Computed values

[PBEsol] Y2In2AlN5 (space group R-3m): lattice parameter along the a axis = 3.302 angstrom, c-axis lattice parameter = 39.40 angstrom, ρ = 6.755 g/cm^3, mean distance to the closest neighbouring atom = 2.296 angstrom, shortest center-to-vertex distance in the N coordination polyhedron = 2.205 angstrom, distance from N to its farthest first-shell neighbor = 2.368 angstrom
[optB86b-vdW] PdTaNbS6, nanosheet, in-plane εxx = εyy = +4%: density of states N(E) averaged over approximately EF ± 0.2 eV = 0.118 states/eV per atom
[PBE] Na2LiClBr2 (space group P3m1), under biaxial strain of -2% in the (0001) plane: energy relative to the unstrained structure = 2.802 meV per atom, average of the two in-plane principal stresses (tension taken as positive) = -0.922 GPa
[r2SCAN] SbB3P4 (space group Amm2) (remark: doubtful: it includes the strain energy of another functional's geometry): formation energy from the elements = 0.58 eV/atom
[PBE] Mn2Ni2N (space group Cmmm): density of states N(E) averaged over approximately EF ± 0.2 eV = 0.735 states/eV per atom, maximum local spin moment = 2.769 Bohr magnetons
[PBEsol] tantalum(III) nitride (space group I41md), under biaxial strain of -2% in the (001) plane: theoretical minimum vertical band gap = 1.023 eV
[MACE-MPA-0 (machine-learned potential)] Ti2HgC2 (space group P4mm): formation energy from the elements = 0.07 eV/atom
[PBEsol] Li2ZrMoO6 (space group R3), pressure: 5 GPa: theoretical minimum vertical band gap = 2.672 eV